{"formula": "ScSbSe2Te", "sg": "No. 160", "xc": "SCAN", "remark": "doubtful: it includes the strain energy of another functional's geometry", "formation enthalpy [eV atom⁻¹]": -1.0}
{"formula": "orthorhombic TiNiSi", "sg": "Pnma", "case": "(001) surface, 13.9 Å film", "xc": "PET-OMat-S (machine-learned potential)", "specific surface energy [J m-2]": 2.4}
{"formula": "Cd5S2Se2Te", "sg": "I-4m2", "case": "(100) surface, 6.5 Å film", "xc": "HSEsol", "calculated band gap Eg [eV]": 2.0}
{"formula": "Al2PAs", "sg": "No. 115", "case": "neutral As vacancy, 32-atom simulation cell", "xc": "DFT (LDA)", "remark": "doubtful: the moment doesn't fit the electron count, so bands are partly filled on this k-mesh", "net spin magnetization integrated over the cell [μB]": 0.887, "largest atomic spin magnetic moment [μB]": 0.145}
{"formula": "ZnSiN2", "sg": "R-3m", "xc": "HSE06@PBE", "calculated Eg (direct) [eV]": 4.270}
{"formula": "GaRu2P", "sg": "No. 4", "case": "(1 0 0)-oriented surface, 4.7 Å thick film", "xc": "DFT-PBEsol", "electron affinity (EA) [eV]": 4.7}
{"formula": "TiHf3Si2C6", "sg": "No. 157", "xc": "DFT-PBE", "direction-averaged hole mass mh (harmonic mean) [m₀]": 0.620}
{"formula": "AlB2-type yttrium diboride", "case": "neutral interstitial H atom, Y-rich environment, 24 atoms per supercell", "xc": "MACE-MPA-0 (machine-learned potential)", "formation energy [eV]": 0.2}
{"formula": "bcc iron", "sg": "No. 229", "case": "(0 0 1)-oriented surface, 9.9 Å thick film", "xc": "r2SCAN+rVV10", "density of states within about 0.2 eV of the Fermi energy [states/eV per atom]": 0.646, "spin polarization near the Fermi level [%]": -60.74, "largest atomic spin magnetic moment [μB]": 3.149}
{"formula": "MoW2Nb2S10", "case": "Se-for-S substitution (site 4 of 5) in a sheet, 1 out of 20", "xc": "DFT (LDA)", "calculated widest gap in the density of states around EF [eV]": 1.103, "calculated gap between the highest occupied and lowest unoccupied levels [eV]": 0.000}
{"formula": "C40 VSi2", "sg": "P6222", "case": "(0001) surface, 10.5 Å film", "xc": "DFT-PBEsol", "density of states within about 0.2 eV of the Fermi energy [states/eV per atom]": 0.663, "spin polarization near the Fermi level [%]": -5.47, "largest atomic spin magnetic moment [μB]": 0.861}
{"formula": "InAl4P3As2", "sg": "Cm", "case": "neutral P vacancy (next to 3 Al and 1 In), 30-atom cell", "xc": "DFT-PBE", "calculated widest gap in the density of states around EF [eV]": 0.206, "calculated gap between the highest occupied and lowest unoccupied levels [eV]": 0.000}
{"formula": "defect chalcopyrite HgGa2Se4", "sg": "I-4", "case": "neutral Se-on-Ga antisite (site 2 of 2), 35-atom cell, from the pure elements", "xc": "r2SCAN+D4", "remark": "doubtful: it includes the strain energy of another functional's geometry", "formation energy [eV]": 3.6}
{"formula": "BiCdO2Cl", "sg": "No. 11", "xc": "PBE+D3", "formation enthalpy [eV atom⁻¹]": -1.3}
{"formula": "ThPd4Al8", "sg": "I4/mmm", "case": "Zn substituting for Pd, 6.25% Zn", "xc": "DFT-PBEsol", "density of states within about 0.4 eV of the Fermi energy [states/eV per atom]": 0.338}
{"formula": "AgAlO2 (silver aluminate)", "sg": "No. 194", "case": "(11-20)-oriented surface, 7.2 Å thick film", "xc": "DFT-PBEsol", "ionization energy [eV]": 5.2}
{"formula": "InGaS2", "sg": "P-3m1", "case": "sheet, 2 layers", "xc": "r2SCAN+D3(BJ)", "ionization energy [eV]": 6.5}
{"formula": "VSe2 (vanadium diselenide)", "sg": "No. 164", "xc": "DFT-PBEsol", "density of states within about 0.2 eV of the Fermi energy [states/eV per atom]": 0.712, "average electron speed at the Fermi level [10⁵ m/s]": 3.242, "spin polarization near the Fermi level [%]": 0.97, "largest atomic spin magnetic moment [μB]": 0.368}
{"formula": "NbTaHf2C4", "sg": "No. 10", "case": "B-for-C substitution (next to 3 Hf, 1 Nb and 2 Ta), 25% B-doped", "xc": "DFT-PBEsol", "lattice parameter a [Å]": 5.570, "unit-cell edge length b [Å]": 3.214, "lattice parameter c [Å]": 5.588, "mean dopant-site bond length (CN = 6) [Å]": 2.294, "per-atom volume change ΔV/V0 [%]": 2.323}
{"formula": "Ni3CoSi8", "sg": "No. 221", "case": "neutral Ni antisite on the Si site, 24-atom cell, chemical potentials of the pure elements", "xc": "PET-OMat-S (machine-learned potential)", "formation energy [eV]": 0.2}
{"formula": "MgCd5S3Se3", "sg": "Pm", "case": "neutral S vacancy (site 3 of 3), 24-atom cell, from the pure elements", "xc": "DFT-PBE", "remark": "doubtful: it includes the strain energy of another functional's geometry", "formation energy [eV]": 2.3}
{"formula": "MgAl3Si8", "sg": "R-3m", "xc": "WC", "density of states within about 0.4 eV of the Fermi energy [states/eV per atom]": 0.290, "formation energy referenced to the R-3m phases of MgSi2 and AlSi2 [meV atom⁻¹]": 12.06}
{"formula": "NiCoTiSi6", "sg": "No. 156", "case": "neutral Ti vacancy, 36-atom cell, chemical potentials of the pure elements", "xc": "PET-OMat-S (machine-learned potential)", "formation energy [eV]": 2.9}
{"formula": "Si3GeO8", "sg": "No. 156", "xc": "DFT-PBE", "formation enthalpy [eV atom⁻¹]": -2.4}
{"formula": "ThGeTe", "sg": "No. 139", "xc": "DFT-PBEsol", "remark": "doubtful", "density of states within about 0.4 eV of the Fermi energy [states/eV per atom]": 0.258}
{"formula": "Cd4SSe3", "sg": "Cm", "case": "(010) surface, 4.3 Å film", "xc": "DFT-PBE", "mean nearest-neighbour (NN) spacing [Å]": 2.546, "film thickness t from the outermost nuclear positions [Å]": 2.793, "shortest interatomic distance [Å]": 2.482}
{"formula": "Bi8Te3Se3", "sg": "No. 12", "xc": "DFT (LDA)", "atomic volume [Å^3/atom]": 31}
{"formula": "Ti7CrCN3", "sg": "C2", "xc": "GFN1-xTB (tight binding)", "bulk modulus K [GPa]": 209}
{"formula": "Al3NiPtTi", "sg": "No. 38", "xc": "DFT (LDA)", "density of states within about 0.4 eV of the Fermi energy [states/eV per atom]": 0.536}
{"formula": "AlSb (aluminum antimonide)", "case": "film, in (110) orientation,, ≈9 Å thick, Sb → N substitution at the outermost Sb sites", "xc": "SCAN", "calculated band gap Eg [eV]": 0.0}
{"formula": "HgZnSSe", "sg": "P3m1", "case": "neutral S-on-Se antisite (next to 4 Zn), 32-atom cell, from the pure elements", "xc": "DFT-PBEsol", "formation energy [eV]": -0.2}
{"formula": "Ga2BAs3", "sg": "No. 44", "case": "(1 0 0)-oriented surface, 5.7 Å thick film", "xc": "DFT-PBE", "specific surface energy [J m-2]": 0.6}